r2SCAN+rVV10 run on amorphous In78Sn22 oxide (remark: a learned potential made the glass; this method failed its lab check; its conductivities tend to be low) finished: Allen-Feldman thermal conductivity at 100 K = 0.433 W/(m K), Allen-Feldman thermal conductivity at 150 K = 0.563 W/(m K), Allen-Feldman thermal conductivity at 200 K = 0.652 W/(m K), Allen-Feldman thermal conductivity at 250 K = 0.714 W/(m K), Allen-Feldman thermal conductivity at 400 K = 0.807 W/(m K), Allen-Feldman thermal conductivity at 500 K = 0.835 W/(m K)
r2SCAN+rVV10 run on glassy Sn–Zn–In–O (21.7 at.% Sn, 8.6 at.% Zn, 7.1 at.% In and 62.6 at.% O) (remark: a learned potential made the glass; this method failed its lab check; its conductivities tend to be low) finished: Allen-Feldman thermal conductivity at 100 K = 0.437 W/(m K), Allen-Feldman thermal conductivity at 150 K = 0.577 W/(m K), Allen-Feldman thermal conductivity at 200 K = 0.674 W/(m K), Allen-Feldman thermal conductivity at 250 K = 0.742 W/(m K), Allen-Feldman thermal conductivity at 400 K = 0.847 W/(m K), Allen-Feldman thermal conductivity at 500 K = 0.878 W/(m K)
r2SCAN+rVV10 run on glassy Si–Al–B–O (22.4 at.% Si, 9.6 at.% Al, 3.6 at.% B and 64.5 at.% O) (remark: a learned potential made the glass; this method failed its lab check; its conductivities tend to be low) finished: Allen-Feldman thermal conductivity at 100 K = 0.434 W/(m K), Allen-Feldman thermal conductivity at 150 K = 0.613 W/(m K), Allen-Feldman thermal conductivity at 200 K = 0.740 W/(m K), Allen-Feldman thermal conductivity at 250 K = 0.832 W/(m K), Allen-Feldman thermal conductivity at 400 K = 0.994 W/(m K), Allen-Feldman thermal conductivity at 500 K = 1.05 W/(m K)
r2SCAN+rVV10 run on glassy GeSeS (atomic ratio Ge:Se:S = 5:63:32) (remark: a learned potential made the glass; this method failed its lab check; its conductivities tend to be low) finished: Allen-Feldman thermal conductivity at 600 K = 0.123 W/(m K)
r2SCAN+rVV10 run on amorphous Zn56Sn24Ga20 oxide (remark: a learned potential made the glass; this method failed its lab check; its conductivities tend to be low) finished: Allen-Feldman thermal conductivity at 100 K = 0.461 W/(m K), Allen-Feldman thermal conductivity at 150 K = 0.600 W/(m K), Allen-Feldman thermal conductivity at 200 K = 0.693 W/(m K), Allen-Feldman thermal conductivity at 250 K = 0.756 W/(m K), Allen-Feldman thermal conductivity at 400 K = 0.852 W/(m K), Allen-Feldman thermal conductivity at 500 K = 0.881 W/(m K)
r2SCAN+rVV10 run on glassy Zn–Sn–Ga–O (21.9 at.% Zn, 15.7 at.% Sn, 3.7 at.% Ga and 58.8 at.% O) (remark: a learned potential made the glass; this method failed its lab check; its conductivities tend to be low) finished: Allen-Feldman thermal conductivity at 600 K = 0.918 W/(m K)
r2SCAN+rVV10 run on glassy Si–Zr–O–N (29.3 at.% Si, 9.8 at.% Zr, 26.8 at.% O and 34.1 at.% N) (remark: a learned potential made the glass; this method failed its lab check; its conductivities tend to be low) finished: Allen-Feldman thermal conductivity at 600 K = 1.15 W/(m K)
r2SCAN+rVV10 run on glassy Si–Mg–O (30.3 at.% Si, 4.5 at.% Mg and 65.2 at.% O) (remark: a learned potential made the glass; the cells have voids; this method failed its lab check; its conductivities tend to be low) finished: Allen-Feldman thermal conductivity at 600 K = 1.10 W/(m K)
r2SCAN+rVV10 run on glassy Al–Si–Hf–O–N (23.6 at.% Al, 10.9 at.% Si, 7.6 at.% Hf, 29 at.% O and 29 at.% N) (remark: a learned potential made the glass; this method failed its lab check; its conductivities tend to be low) finished: Allen-Feldman thermal conductivity at 600 K = 1.24 W/(m K)
r2SCAN+rVV10 run on glassy In–Zn–Ga–O (23.9 at.% In, 16.9 at.% Zn, 2.6 at.% Ga and 56.6 at.% O) (remark: a learned potential made the glass; this method failed its lab check; its conductivities tend to be low) finished: Allen-Feldman thermal conductivity at 100 K = 0.453 W/(m K), Allen-Feldman thermal conductivity at 150 K = 0.583 W/(m K), Allen-Feldman thermal conductivity at 200 K = 0.671 W/(m K), Allen-Feldman thermal conductivity at 250 K = 0.730 W/(m K), Allen-Feldman thermal conductivity at 400 K = 0.818 W/(m K), Allen-Feldman thermal conductivity at 500 K = 0.843 W/(m K)
r2SCAN+rVV10 run on glassy Sn–Zn–W–O (23.8 at.% Sn, 9.3 at.% Zn, 2.5 at.% W and 64.4 at.% O) (remark: a learned potential made the glass; this method failed its lab check; its conductivities tend to be low) finished: Allen-Feldman thermal conductivity at 600 K = 0.853 W/(m K)
r2SCAN+rVV10 run on glassy GeTeSe (atomic ratio Ge:Te:Se = 27:23:50) (remark: a learned potential made the glass; this method failed its lab check; its conductivities tend to be low) finished: Allen-Feldman thermal conductivity at 100 K = 0.118 W/(m K), Allen-Feldman thermal conductivity at 150 K = 0.125 W/(m K), Allen-Feldman thermal conductivity at 200 K = 0.128 W/(m K), Allen-Feldman thermal conductivity at 250 K = 0.130 W/(m K), Allen-Feldman thermal conductivity at 400 K = 0.132 W/(m K), Allen-Feldman thermal conductivity at 500 K = 0.132 W/(m K)
r2SCAN+rVV10 run on amorphous Si57Al16Mg16Sr11 oxide (remark: a learned potential made the glass; this method failed its lab check; its conductivities tend to be low) finished: Allen-Feldman thermal conductivity at 600 K = 1.07 W/(m K)
r2SCAN+rVV10 run on amorphous Si58N33O9 at 2.595 g/cm³ (remark: a learned potential made the glass; this method failed its lab check; its conductivities tend to be low) finished: Allen-Feldman thermal conductivity at 600 K = 1.06 W/(m K)
r2SCAN+rVV10 run on glassy SiC:H (14 at.% Si, 71 at.% C and 15 at.% H, ρ = 2.812 g/cm³) (remark: a learned potential made the glass; the glass is under strong stress; this method failed its lab check; its conductivities tend to be low) finished: Allen-Feldman thermal conductivity at 100 K = 0.395 W/(m K), Allen-Feldman thermal conductivity at 150 K = 0.680 W/(m K), Allen-Feldman thermal conductivity at 200 K = 0.936 W/(m K), Allen-Feldman thermal conductivity at 250 K = 1.15 W/(m K), Allen-Feldman thermal conductivity at 400 K = 1.58 W/(m K), Allen-Feldman thermal conductivity at 500 K = 1.75 W/(m K)
r2SCAN+rVV10 run on glassy Si–Y–O–N (24.6 at.% Si, 14.4 at.% Y, 41.5 at.% O and 19.5 at.% N) (remark: a learned potential made the glass; this method failed its lab check; its conductivities tend to be low) finished: Allen-Feldman thermal conductivity at 600 K = 0.962 W/(m K)
r2SCAN+rVV10 run on amorphous Si58Mg34Ca8 oxynitride with 24% N (remark: a learned potential made the glass; this method failed its lab check; its conductivities tend to be low) finished: Allen-Feldman thermal conductivity at 600 K = 1.27 W/(m K)
r2SCAN+rVV10 run on glassy SiTeSe (atomic ratio Si:Te:Se = 23:51:26) (remark: a learned potential made the glass; this method failed its lab check; its conductivities tend to be low) finished: Allen-Feldman thermal conductivity at 600 K = 0.117 W/(m K)
r2SCAN+rVV10 run on glassy Ta–Nb–Ti–Ga–O (10.1 at.% Ta, 9.2 at.% Nb, 7.7 at.% Ti, 3.7 at.% Ga and 69.3 at.% O) (remark: a learned potential made the glass; this method failed its lab check; its conductivities tend to be low) finished: Allen-Feldman thermal conductivity at 100 K = 0.375 W/(m K), Allen-Feldman thermal conductivity at 150 K = 0.512 W/(m K), Allen-Feldman thermal conductivity at 200 K = 0.611 W/(m K), Allen-Feldman thermal conductivity at 250 K = 0.685 W/(m K), Allen-Feldman thermal conductivity at 400 K = 0.811 W/(m K), Allen-Feldman thermal conductivity at 500 K = 0.853 W/(m K)
r2SCAN+rVV10 run on amorphous Si65Na35 oxide (remark: a learned potential made the glass; this method failed its lab check; its conductivities tend to be low) finished: Allen-Feldman thermal conductivity at 600 K = 0.948 W/(m K)
r2SCAN+rVV10 run on glassy Zn–Sn–Ge–O (33.3 at.% Zn, 7.1 at.% Sn, 4 at.% Ge and 55.6 at.% O) (remark: a learned potential made the glass; this method failed its lab check; its conductivities tend to be low) finished: Allen-Feldman thermal conductivity at 600 K = 0.856 W/(m K)
r2SCAN+rVV10 run on glassy SbTeSeS (atomic ratio Sb:Te:Se:S = 39:14:28:19) (remark: a learned potential made the glass; this method failed its lab check; its conductivities tend to be low) finished: Allen-Feldman thermal conductivity at 100 K = 0.155 W/(m K), Allen-Feldman thermal conductivity at 150 K = 0.165 W/(m K), Allen-Feldman thermal conductivity at 200 K = 0.169 W/(m K), Allen-Feldman thermal conductivity at 250 K = 0.171 W/(m K), Allen-Feldman thermal conductivity at 400 K = 0.173 W/(m K), Allen-Feldman thermal conductivity at 500 K = 0.174 W/(m K)
r2SCAN+rVV10 run on glassy GeAsTe (atomic ratio Ge:As:Te = 31:32:37) (remark: a learned potential made the glass; this method failed its lab check; its conductivities tend to be low) finished: Allen-Feldman thermal conductivity at 100 K = 0.134 W/(m K), Allen-Feldman thermal conductivity at 150 K = 0.141 W/(m K), Allen-Feldman thermal conductivity at 200 K = 0.144 W/(m K), Allen-Feldman thermal conductivity at 250 K = 0.145 W/(m K), Allen-Feldman thermal conductivity at 400 K = 0.147 W/(m K), Allen-Feldman thermal conductivity at 500 K = 0.147 W/(m K)
r2SCAN+rVV10 run on amorphous Sb30Te70 (remark: a learned potential made the glass; this method failed its lab check; its conductivities tend to be low) finished: Allen-Feldman thermal conductivity at 600 K = 0.163 W/(m K)
r2SCAN+rVV10 run on glassy GeSiSe (atomic ratio Ge:Si:Se = 30:28:42) (remark: a learned potential made the glass; this method failed its lab check; its conductivities tend to be low) finished: Allen-Feldman thermal conductivity at 100 K = 0.189 W/(m K), Allen-Feldman thermal conductivity at 150 K = 0.207 W/(m K), Allen-Feldman thermal conductivity at 200 K = 0.215 W/(m K), Allen-Feldman thermal conductivity at 250 K = 0.220 W/(m K), Allen-Feldman thermal conductivity at 400 K = 0.225 W/(m K), Allen-Feldman thermal conductivity at 500 K = 0.227 W/(m K)
r2SCAN+rVV10 run on glassy Al–Hf–O–N (27.5 at.% Al, 12.4 at.% Hf, 48.1 at.% O and 12 at.% N) (remark: a learned potential made the glass; this method failed its lab check; its conductivities tend to be low) finished: Allen-Feldman thermal conductivity at 100 K = 0.379 W/(m K), Allen-Feldman thermal conductivity at 150 K = 0.586 W/(m K), Allen-Feldman thermal conductivity at 200 K = 0.755 W/(m K), Allen-Feldman thermal conductivity at 250 K = 0.885 W/(m K), Allen-Feldman thermal conductivity at 400 K = 1.11 W/(m K), Allen-Feldman thermal conductivity at 500 K = 1.18 W/(m K)
r2SCAN+rVV10 run on amorphous Zr58Hf42 oxynitride with 20% N (remark: a learned potential made the glass; this method failed its lab check; its conductivities tend to be low) finished: Allen-Feldman thermal conductivity at 100 K = 0.435 W/(m K), Allen-Feldman thermal conductivity at 150 K = 0.611 W/(m K), Allen-Feldman thermal conductivity at 200 K = 0.742 W/(m K), Allen-Feldman thermal conductivity at 250 K = 0.836 W/(m K), Allen-Feldman thermal conductivity at 400 K = 0.986 W/(m K), Allen-Feldman thermal conductivity at 500 K = 1.03 W/(m K)
r2SCAN+rVV10 run on glassy SnGeTeSe (atomic ratio Sn:Ge:Te:Se = 13:37:29:21) (remark: a learned potential made the glass; this method failed its lab check; its conductivities tend to be low) finished: Allen-Feldman thermal conductivity at 100 K = 0.158 W/(m K), Allen-Feldman thermal conductivity at 150 K = 0.166 W/(m K), Allen-Feldman thermal conductivity at 200 K = 0.170 W/(m K), Allen-Feldman thermal conductivity at 250 K = 0.171 W/(m K), Allen-Feldman thermal conductivity at 400 K = 0.173 W/(m K), Allen-Feldman thermal conductivity at 500 K = 0.173 W/(m K)
r2SCAN+rVV10 run on amorphous Ge32Te35S33 (remark: a learned potential made the glass; this method failed its lab check; its conductivities tend to be low) finished: Allen-Feldman thermal conductivity at 600 K = 0.144 W/(m K)
r2SCAN+rVV10 run on glassy Hf–Mg–O (30.6 at.% Hf, 4.2 at.% Mg and 65.3 at.% O) (remark: a learned potential made the glass; this method failed its lab check; its conductivities tend to be low) finished: Allen-Feldman thermal conductivity at 600 K = 0.978 W/(m K)
r2SCAN+rVV10 run on glassy AsSeS (atomic ratio As:Se:S = 26:41:33) (remark: a learned potential made the glass; this method failed its lab check; its conductivities tend to be low) finished: Allen-Feldman thermal conductivity at 100 K = 0.136 W/(m K), Allen-Feldman thermal conductivity at 150 K = 0.143 W/(m K), Allen-Feldman thermal conductivity at 200 K = 0.146 W/(m K), Allen-Feldman thermal conductivity at 250 K = 0.148 W/(m K), Allen-Feldman thermal conductivity at 400 K = 0.150 W/(m K), Allen-Feldman thermal conductivity at 500 K = 0.150 W/(m K)
r2SCAN+rVV10 run on amorphous Zr65Ti22Bi13 oxide (remark: a learned potential made the glass; this method failed its lab check; its conductivities tend to be low) finished: Allen-Feldman thermal conductivity at 100 K = 0.440 W/(m K), Allen-Feldman thermal conductivity at 150 K = 0.641 W/(m K), Allen-Feldman thermal conductivity at 200 K = 0.787 W/(m K), Allen-Feldman thermal conductivity at 250 K = 0.889 W/(m K), Allen-Feldman thermal conductivity at 400 K = 1.05 W/(m K), Allen-Feldman thermal conductivity at 500 K = 1.10 W/(m K)